Compound & Symmetry & Case & Method & Average nearest-neighbor distance ⟨d$_{NN}$⟩ [Å] & Smallest first-neighbour distance of tin [Å] & Maximum distance from Sn to its first-shell neighbors [Å] \\
\hline
tetragonal O$_{6}$SnSr$_{2}$Ti & P4/mmm, No. 123 & +2.25% shear deformation between [001] and [100] & GGA-PBEsol & 2.127 & 1.995 & 2.034 \\